Calculated properties

GGA-PBEsol predicts that YBiV2O8 (space group I-4m2) has a G_VRH of 43.30 GPa, an E_Hill of 116.9 GPa, a mixing energy relative to BiVO₄ and YVO₄ in the I41/amd structure of 5.321 meV/atom, a Poisson's ratio (Hill) of 0.349, a longitudinal wave velocity of the polycrystalline aggregate of 5.926 km/s and a polycrystalline transverse sound velocity of 2.850 km/s.
MACE-MPA-0 (machine-learned potential) gives Ga₆Cu₆Zr (space group Immm, #71) a G_VRH of 52.69 GPa, an E_Hill of 135.9 GPa and a Poisson's ratio (Hill) of 0.290.
PET-OMAD-S (machine-learned potential) gives Al₂CuAu₄Mg (space group R-3m, #166) a G_VRH of 22.30 GPa, an E_Hill of 63.02 GPa, a C11 of 180.0 GPa, a C12 of 103.4 GPa, a C13 of 85.89 GPa and a C33 of 177.0 GPa.
WC gives zinc-blende MgSe (space group F-43m, #216) a G_VRH of 14.71 GPa, an E_Hill of 40.03 GPa, a C11 of 58.62 GPa, a C12 of 42.43 GPa, a C44 of 21.93 GPa and a Poisson's ratio (Hill) of 0.360.